Within optB88-vdW//rev-vdW-DF2, the reaction CCHCHCHC* → CCHCCHC* + H* on Co(0001) (remark: not checked against measurements) is found to have an energy change of the surface reaction, each species adsorbed on its own of 0.69 eV.
Al–I bond scission of AlI* to Al* + I* over Mo(111) was studied in RPBE//rev-vdW-DF2 (remark: this method puts whole depositions too far uphill), where its energy change of the surface reaction, each species adsorbed on its own equals -0.56 eV.
The reaction RuO4 → RuO3* + O* (dissociative adsorption) on bare Cu(111) (0.88 nm² cell) was studied in r2SCAN+rVV10 (remark: not checked against measurements; a structure isn't fully relaxed), where its energy of reaction, from isolated reactants to product equals -3.01 eV.
The reaction Si-Si + HF → Si-F + H-Si of one molecule with one Si-Si bond in Si40O70 model of amorphous SiOₓ with x = 1.75 (minimum over the sampled bonds of this type) was studied in r2SCAN+rVV10 (remark: this method missed its lab check on reaction energies; the glass is a bond-switching model), where its energy of reaction from the separated gas molecule and glass, negative when energetically favored equals -1.98 eV.
Within RPBE//rev-vdW-DF2, the reaction cyclo[CCHCHCHCH]* → CHCHCHCCH* on Si-terminated NiSi2(111) (remark: not checked against measurements) is found to have an energy change of the surface reaction, each species adsorbed on its own of 0.85 eV.
the reaction Si3H8* + Cl* → SiH3SiH2SiH2* + HCl* on Ni/Si-terminated NiSi(010) (axes b < a < c) was studied in rev-vdW-DF2 (remark: not checked against measurements; an adsorbate has partly split), where its energy change of the surface reaction, each species adsorbed on its own equals 1.01 eV.
*CHOH → *HCO + *H over Ru(0001) was studied in RPBE//rev-vdW-DF2 (remark: not checked against measurements), where its energy change of the surface reaction, each species adsorbed on its own equals -0.57 eV.
Within rev-vdW-DF2//r2SCAN+rVV10, the reaction [C4H7O]* + Hf(NMe2)4 → NMe2* + [C4H7O]Hf(NMe2)3* (Hf(NMe2)4 = tetrakis(dimethylamido)hafnium) at a full inhibitor layer of butanal (bound by butanal → C4H7O* + H*; 3.8 per nm²) on bare TiSi2 (C54) (001) (1.57 nm² periodic slab model) (remark: not checked against measurements; other bonds change too; the slab has a lower form) is found to have an adsorbed-product state energy with respect to the isolated reactants of 0.28 eV.